DFT results

Sb2OS2, sheet
functional: DFT-r2SCAN
electron affinity: 3.34 eV

(100)-oriented CdTi surface (P4/nmm), film thickness 7.2 Å
functional: PET-OMat-S (machine-learned potential)
surface energy: 1.26 J/m²

VTaNbC3 (P3m1)
functional: DFT-r2SCAN
lattice constant a: 3.106 Å
lattice constant c: 7.530 Å

(100)-oriented Al₂Ca₃GaSb surface (Imm2), film thickness 6.5 Å
functional: DFT-PBE
density of states within about 0.2 eV of the Fermi level: 0.436 states/eV per atom

Al₃B₈Mg (P6/mmm)
functional: DFT-PBEsol
remark: doubtful
density of states within about 0.4 eV of the Fermi level: 0.115 states/eV per atom

HgReO3 (Pm-3m)
functional: SevenNet-0 (machine-learned potential)
elastic constant C11: 182.1 GPa
elastic constant C12: 195.8 GPa
elastic constant C44: 36.85 GPa

Nb2Cr2CN (P4mm), (110) surface, 4.3 Å film
functional: optB88-vdW
remark: doubtful
density of states within about 0.2 eV of the Fermi level: 0.566 states/eV per atom

(11-20)-oriented HfN₃NbZr surface (P3m1), film thickness 4.8 Å
functional: MACE-MPA-0 (machine-learned potential)
surface energy: 2.38 J/m²

AcH₂ (Fm-3m)
functional: LDA+SOC
volume: 16.2 Å³ per atom

Tl3VSe3S (R3m)
functional: DFT-PBEsol
volume: 27.4 Å³ per atom

(11-20)-oriented PbSSnTe surface (R3m), film thickness 6.6 Å
functional: DFT-PBE
calculated smallest direct gap: 0.711 eV

C₅Ge₃Pb₂Si₄Sn₂ (Pm)
functional: MACE-MPA-0 (machine-learned potential)
transverse speed of sound in a polycrystal: 2.186 km/s
elastic Debye temperature: 280.1 K

AgAl₅ (C2/m)
functional: MACE-MPA-0 (machine-learned potential)
remark: without LO-TO splitting
highest zone-center phonon: 258 cm⁻¹

Fe4O3F5 (Amm2), neutral O vacancy (site 2 of 3), 24-atom cell, from the pure elements
functional: LAK
remark: doubtful: it includes the strain energy of another functional's geometry
formation energy: 4.70 eV

C₄Hf₂MoZr (C2/m)
functional: PET-OMat-S (machine-learned potential)
shear modulus (Hill average): 177.0 GPa
Young's modulus (Hill average): 429.8 GPa
Poisson's ratio (Hill average): 0.214
longitudinal speed of sound in a polycrystal: 6.892 km/s
transverse speed of sound in a polycrystal: 4.156 km/s
elastic Debye temperature: 597.7 K

TiTa2AlC2 (P3m1)
functional: PET-MAD-S 1.6 (machine-learned potential)
formation energy: -0.78 eV per atom

ZnO, (110) film, about 9 Å thick, with Fe for the outermost Zn
functional: DFT-PBEsol
density of states within about 0.2 eV of the Fermi level: 0.392 states/eV per atom
spin polarisation near the Fermi level: -95.58 %
largest spin moment on one atom: 3.482 μB

(11-20)-oriented Al₆CoCu₂Ni surface (P3m1), film thickness 8.1 Å
functional: DFT-r2SCAN
remark: doubtful: it includes the strain energy of another functional's geometry
surface energy: 1.68 J/m²

half-Heusler MgPtSb (F-43m), neutral Mg vacancy, 24-atom cell, from the pure elements
functional: PET-MAD-S 1.6 (machine-learned potential)
formation energy: 2.59 eV

MoNiSi (F-43m), neutral Ni vacancy, 24-atom cell
functional: DFT (LDA)
density of states within about 0.4 eV of the Fermi level: 0.952 states/eV per atom
net spin moment of the cell: 0.000 μB
largest spin moment on one atom: 0.000 μB

(110)-oriented tetragonal Si₂W surface (I4/mmm), film thickness 13.6 Å
functional: DFT-PBE
density of states within about 0.2 eV of the Fermi level: 0.439 states/eV per atom

Co (Fm-3m), (111) surface, 12.0 Å film
functional: DFT (LDA)
remark: doubtful: it includes the strain energy of another functional's geometry
surface energy: 2.63 J/m²
lab value: Co (Fm-3m): mean surface energy = 1.95 J/m² (solid at melting point)

CNTa₂ (Pmma), oxygen replacing nitrogen, 1 out of 8
functional: RPBE
density of states within about 0.4 eV of the Fermi level: 0.418 states/eV per atom

B₂FeNi (Amm2), neutral iron on the nickel site, 24-atom supercell, referenced to the pure elements
functional: DFT-PBEsol
formation energy: -0.38 eV